Computed values

PBEsol gives Mg/W co-substituted Hf0.5Zr0.5O2 (monoclinic, P21/c) with cation fractions of 3.12% and 3.12%, respectively (stress-free, one quasi-random Hf15Zr15MgWO64 cell) (remark: not checked against measurements) an energy relative to the polar orthorhombic Pca2_1 phase of -53.5 meV per formula unit.
HSE06 on r2SCAN+rVV10 geometries gives ZrO2, tetragonal, S.G. P42/nmc, cation sites 12.5% Y and 6.25% W (stress-free, one quasi-random Zr26Y4W2O64 cell) (remark: the same calculation in r2SCAN+rVV10 missed its lab check; the tetragonal cell is distorted, and is tetragonal only on average) an energy relative to the polar orthorhombic Pca2_1 phase of -24.8 meV per formula unit.
LDA predicts that tetragonal (P42/nmc) Hf0.25Zr0.75O2 with Si on 6.25% of the cation sites (stress-free, one quasi-random Zr23Hf7Si2O64 cell) (remark: the same calculation in r2SCAN+rVV10 missed its lab check; a more distorted form of the stress-free polar phase is lower) has an energy relative to the polar orthorhombic Pca2_1 phase of -36.3 meV per formula unit.
r2SCAN+rVV10 predicts that charge-compensated Tb-doped tetragonal HfO2 (P42/nmc) with Tb on 18.8% of cation sites and vacancies on 4.69% of O sites (stress-free, one quasi-random Hf26Tb6O61 cell) (remark: this method missed its lab check; the polar phase is strongly distorted; the tetragonal cell is distorted, and is tetragonal only on average; nearer to cubic than to tetragonal) has an energy relative to the polar orthorhombic Pca2_1 phase of -31.4 meV per formula unit.
r²SCAN gives antipolar orthorhombic (Pbca) Hf0.75Zr0.25O2 with Ga on 12.5% of the cation sites and compensating vacancies on 3.12% of the O sites (stress-free, one quasi-random Hf21Zr7Ga4O62 cell) (remark: not checked against measurements) an energy relative to the polar orthorhombic Pca2_1 phase of 22.4 meV per formula unit.
HSE06 on r2SCAN+rVV10 geometries predicts that Sr/Ta co-substituted ZrO2 (monoclinic, P21/c) with cation fractions of 6.25% and 12.5%, respectively (stress-free, one quasi-random Zr26Ta4Sr2O64 cell) (remark: not checked against measurements) has an energy relative to the polar orthorhombic Pca2_1 phase of -66.1 meV per formula unit.
PBEsol predicts that tetragonal P42/nmc Hf0.5Zr0.5O2 with Al substituting 6.25% of the cation sites and H substituting 3.12% of the anion sites (stress-free, one quasi-random Hf15Zr15Al2O62H2 cell) (remark: the same calculation in r2SCAN+rVV10 missed its lab check; the tetragonal cell is distorted, and is tetragonal only on average) has an energy relative to the polar orthorhombic Pca2_1 phase of 11.8 meV per formula unit.
HSE06 on r2SCAN+rVV10 geometries gives O-deficient, Ho-doped monoclinic Hf0.5Zr0.5O2 (P21/c), 6.25% of cation sites holding Ho and 1.56% of O sites empty for charge neutrality (stress-free, one quasi-random Hf15Zr15Ho2O63 cell) (remark: not checked against measurements) an energy relative to the polar orthorhombic Pca2_1 phase of -58.6 meV per formula unit.
LDA gives Ge/Ce-codoped ZrO2 in the antipolar Pbca phase, 3.12 cation% Ge and 3.12 cation% Ce (stress-free, one quasi-random Zr30GeCeO64 cell) (remark: not checked against measurements) an energy relative to the polar orthorhombic Pca2_1 phase of 1.8 meV per formula unit.
r2SCAN+rVV10 gives tetragonal (P42/nmc) Hf0.75Zr0.25O2 with Ga on 6.25% of the cation sites and compensating vacancies on 1.56% of the O sites (stress-free, one quasi-random Hf23Zr7Ga2O63 cell) (remark: this method missed its lab check; the tetragonal cell is distorted, and is tetragonal only on average) an energy relative to the polar orthorhombic Pca2_1 phase of 22.4 meV per formula unit.
PBEsol predicts that antipolar orthorhombic (Pbca) HfO2 with Mg on 6.25% of the cation sites and Nb on 12.5% of the cation sites (stress-free, one quasi-random Hf26Nb4Mg2O64 cell) (remark: not checked against measurements) has an energy relative to the polar orthorhombic Pca2_1 phase of -10.8 meV per formula unit.
LDA predicts that La/V-codoped HfO2 in the antipolar Pbca phase, 3.12 cation% La and 3.12 cation% V (stress-free, one quasi-random Hf30LaVO64 cell) (remark: not checked against measurements) has an energy relative to the polar orthorhombic Pca2_1 phase of -19.3 meV per formula unit.
r²SCAN predicts that charge-compensated Eu-doped tetragonal ZrO2 (P42/nmc) with Eu on 6.25% of cation sites and vacancies on 1.56% of O sites (stress-free, one quasi-random Zr30Eu2O63 cell) (remark: the same calculation in r2SCAN+rVV10 missed its lab check) has an energy relative to the polar orthorhombic Pca2_1 phase of 4.8 meV per formula unit.
HSE06 on r2SCAN+rVV10 geometries predicts that Al/W co-substituted HfO2 (monoclinic, P21/c) with cation fractions of 6.25% and 3.12%, respectively (stress-free, one quasi-random Hf29Al2WO64 cell) (remark: not checked against measurements) has an energy relative to the polar orthorhombic Pca2_1 phase of -65.8 meV per formula unit.
HSE06 on r2SCAN+rVV10 geometries predicts that monoclinic (P21/c) ZrO2 with Ba on 6.25% of the cation sites and W on 6.25% of the cation sites (stress-free, one quasi-random Zr28Ba2W2O64 cell) (remark: not checked against measurements) has an energy relative to the polar orthorhombic Pca2_1 phase of -48.4 meV per formula unit.
r2SCAN+rVV10 predicts that monoclinic (P21/c) HfO2 with Sc on 3.12% of the cation sites and P on 3.12% of the cation sites (stress-free, one quasi-random Hf30ScPO64 cell) (remark: not checked against measurements) has an energy relative to the polar orthorhombic Pca2_1 phase of -41.9 meV per formula unit.
r2SCAN+rVV10 gives charge-compensated Gd-doped tetragonal Hf0.75Zr0.25O2 (P42/nmc) with Gd on 12.5% of cation sites and vacancies on 3.12% of O sites (stress-free, one quasi-random Hf21Zr7Gd4O62 cell) (remark: this method missed its lab check; nearer to cubic than to tetragonal) an energy relative to the polar orthorhombic Pca2_1 phase of -4.6 meV per formula unit.
LDA predicts that Mg/Ta-codoped HfO2 in the antipolar Pbca phase, 3.12 cation% Mg and 6.25 cation% Ta (stress-free, one quasi-random Hf29Ta2MgO64 cell) (remark: not checked against measurements) has an energy relative to the polar orthorhombic Pca2_1 phase of -18.0 meV per formula unit.
LDA gives Ca/W co-substituted HfO2 (monoclinic, P21/c) with cation fractions of 3.12% and 3.12%, respectively (stress-free, one quasi-random Hf30CaWO64 cell) (remark: not checked against measurements) an energy relative to the polar orthorhombic Pca2_1 phase of -44.6 meV per formula unit.
LDA predicts that Sc/P-codoped Hf0.5Zr0.5O2 in the antipolar Pbca phase, 6.25 cation% Sc and 6.25 cation% P (stress-free, one quasi-random Hf14Zr14Sc2P2O64 cell) (remark: not checked against measurements) has an energy relative to the polar orthorhombic Pca2_1 phase of 20.7 meV per formula unit.
PBEsol gives HfO2, tetragonal, S.G. P42/nmc, cation sites 3.12% Mg and 3.12% Mo (stress-free, one quasi-random Hf30MgMoO64 cell) (remark: the same calculation in r2SCAN+rVV10 missed its lab check) an energy relative to the polar orthorhombic Pca2_1 phase of 49.5 meV per formula unit.
LDA gives tetragonal (P42/nmc) ZrO2 with Sr on 3.12% of the cation sites, compensating vacancies on 1.56% of the O sites and uncompensated vacancies on 3.12% of the O sites (stress-free, one quasi-random Zr31SrO61 cell) (remark: the same calculation in r2SCAN+rVV10 missed its lab check) an energy relative to the polar orthorhombic Pca2_1 phase of -4.1 meV per formula unit.
r2SCAN+rVV10 predicts that Tm-substituted Pbca Hf0.5Zr0.5O2 (antipolar orthorhombic), Tm/(all cations) = 6.25%, compensating O vacancy site fraction = 1.56% (stress-free, one quasi-random Hf15Zr15Tm2O63 cell) (remark: not checked against measurements) has an energy relative to the polar orthorhombic Pca2_1 phase of -13.3 meV per formula unit.
HSE06 on r2SCAN+rVV10 geometries predicts that Ge/Ti co-substituted ZrO2 (monoclinic, P21/c) with cation fractions of 6.25% and 6.25%, respectively (stress-free, one quasi-random Zr28Ge2Ti2O64 cell) (remark: not checked against measurements; the polar phase is strongly distorted) has an energy relative to the polar orthorhombic Pca2_1 phase of -43.5 meV per formula unit.
PBEsol predicts that Si/Ce-codoped ZrO2 in the antipolar Pbca phase, 6.25 cation% Si and 6.25 cation% Ce (stress-free, one quasi-random Zr28Si2Ce2O64 cell) (remark: not checked against measurements) has an energy relative to the polar orthorhombic Pca2_1 phase of 8.2 meV per formula unit.
r2SCAN+rVV10 gives Ca-substituted Pbca Hf0.25Zr0.75O2 (antipolar orthorhombic), Ca/(all cations) = 3.12%, compensating O vacancy site fraction = 1.56% (stress-free, one quasi-random Zr24Hf7CaO63 cell) (remark: not checked against measurements) an energy relative to the polar orthorhombic Pca2_1 phase of -13.6 meV per formula unit.
r2SCAN+rVV10 predicts that antipolar orthorhombic (Pbca) HfO2 with Ho on 6.25% of the cation sites and compensating vacancies on 1.56% of the O sites (stress-free, one quasi-random Hf30Ho2O63 cell) (remark: not checked against measurements) has an energy relative to the polar orthorhombic Pca2_1 phase of -15.4 meV per formula unit.
PBEsol predicts that tetragonal (P42/nmc) Hf0.25Zr0.75O2 with Ca on 6.25% of the cation sites and compensating vacancies on 3.12% of the O sites (stress-free, one quasi-random Zr23Hf7Ca2O62 cell) (remark: the same calculation in r2SCAN+rVV10 missed its lab check; the tetragonal cell is distorted, and is tetragonal only on average) has an energy relative to the polar orthorhombic Pca2_1 phase of -24.5 meV per formula unit.
r2SCAN+rVV10 predicts that Si/Ce-codoped Hf0.5Zr0.5O2 in the antipolar Pbca phase, 6.25 cation% Si and 6.25 cation% Ce (stress-free, one quasi-random Hf14Zr14Si2Ce2O64 cell) (remark: not checked against measurements) has an energy relative to the polar orthorhombic Pca2_1 phase of 16.3 meV per formula unit.
HSE06 on r2SCAN+rVV10 geometries gives antipolar Pbca ZrO2 co-doped with 6.25% Al on the cation sublattice and 3.12% H on the anion sublattice (stress-free, one quasi-random Zr30Al2O62H2 cell) (remark: not checked against measurements) an energy relative to the polar orthorhombic Pca2_1 phase of 15.2 meV per formula unit.
r2SCAN+rVV10 gives Sr-Ta co-doped Pbcn HfO2 (3.12 cat.% Sr, 6.25 cat.% Ta) (stress-free, one quasi-random Hf29Ta2SrO64 cell) (remark: not checked against measurements) an energy relative to the polar orthorhombic Pca2_1 phase of 58.3 meV per formula unit.
HSE06 on r2SCAN+rVV10 geometries predicts that Sr/Nb co-substituted ZrO2 (monoclinic, P21/c) with cation fractions of 6.25% and 12.5%, respectively (stress-free, one quasi-random Zr26Nb4Sr2O64 cell) (remark: not checked against measurements) has an energy relative to the polar orthorhombic Pca2_1 phase of -66.8 meV per formula unit.